Computed values

## gaseous WCl5(SH), name: pentachloro(sulfanyl)tungsten
ωB97M-V without VV10//ωB97X-D3(BJ) results
μ: 1.68 D

## a-InGaZnO₄ with 6.9 OH/nm², reaction O-H* + O-HfCl3* → (O)2HfCl2* + HCl (later ligand exchange; following O-H* + HfCl4 → O-HfCl3* + HCl; the grafted Hf is bonded to one O and one OH of the surface), A = 1.16 nm² per surface cell
ωB97M-V//r2SCAN+rVV10 results
remark: not checked against measurements; one patch of a glass that a learned potential made
reaction energy ΔE_r to the isolated products: 1.50 eV
reaction energy to separated products at the most favourable site found: 1.46 eV

## bare TiN(100) slab, reaction [C2H6N]* + Ru(EtCp)(dmpd) → dmpd* + [C2H6N]Ru(EtCp)* (Ru(EtCp)(dmpd) = (2,4-dimethylpentadienyl)(ethylcyclopentadienyl)ruthenium) at a full inhibitor layer of bis(dimethylamino)dimethylsilane (bound by SiMe2(NMe2)2 → SiC4H12N* + C2H6N*; 1.1 per nm²), less one molecule per cell,, 1.78 nm² periodic slab, gas held at 10 Pa
transition-state theory on rev-vdW-DF2//r2SCAN+rVV10 results
remark: not checked against measurements; a structure isn't fully relaxed; from a constrained structure, not a true saddle; its electronic state is in doubt; other bonds change too; with estimated vibrations
lg(r_net / s⁻¹) per site, competing pathways excluded, T = 150 °C: -37.2
lg(r_net / s⁻¹) per site, competing pathways excluded, T = 250 °C: -30.4
lg(r_net / s⁻¹) per site, competing pathways excluded, T = 350 °C: -25.8

## a-SiO₂ with 4.1 OH/nm², reaction O-H* + O-HfCl3* → (O)2HfCl2* + HCl (later ligand exchange; following O-H* + HfCl4 → O-HfCl3* + HCl; the grafted Hf is bonded to one O and one OH of the surface), A = 1.45 nm² per surface cell
RPBE//r2SCAN+rVV10 results
remark: r2SCAN+rVV10 missed its lab check on barriers; a higher saddle may lie on the way; one patch of a glass that a learned potential made
forward reaction barrier, E_a,fwd: 0.24 eV
E_a,rev (from adsorbed products): -0.27 eV
overall reaction barrier, maximum energy rise from any state to a subsequent state, including product desorption: 0.50 eV